At the rev-vdW-DF2//r2SCAN+rVV10 level, SO₂/a-SiO₂ with 4.1 surface OH groups per nm² (coverage 0.69 per nm², reacted: 1 of its O on 1 Si, its S on 1 O, inserted into a surface bond, and in the surface 1 Si-O bond opened) (remark: the same calculation in r2SCAN+rVV10 missed its lab check; one small patch, and a learned potential made the glass; the surface is metastable, as it has a lower form; other products may be lower) shows an energy change on reactive adsorption of the gas-phase molecule (negative if exothermic) of -0.66 eV. According to rev-vdW-DF2//r2SCAN+rVV10, NF3 adsorbed on fluorinated monoclinic HfO2(001), with 7.6 bridging F per nm² (coverage 0.95 per nm², reacted: split into NO (with O from the surface, unbound) and 3 × F (on Hf), 3 F-N bonds opened) (remark: not checked against measurements; one of several forms of this termination; the surface is metastable, as it has a lower form; other products may be lower) has an energy change on reactive adsorption of the gas-phase molecule (negative if exothermic) of -4.59 eV. According to rev-vdW-DF2//r2SCAN+rVV10, CF₂ adsorbed on H-terminated Si(111), with one H on each top Si atom (coverage 0.87 per nm², reacted: CHF2 (with H from the surface, on Si)) (remark: not checked against measurements; other products may be lower) has an energy change on reactive adsorption of the gas-phase molecule (negative if exothermic) of -2.62 eV. According to HSE06-D3//r2SCAN+rVV10, SiCl₂/a-Al₂O₃ with 7.2 surface OH groups per nm² (coverage 0.90 per nm², reacted: SiOHCl2 (with OH from the surface, on Al)) (remark: not checked against measurements; one small patch, and a learned potential made the glass; the surface is metastable, as it has a lower form; other products may be lower) has an energy change on reactive adsorption of the gas-phase molecule (negative if exothermic) of -2.14 eV.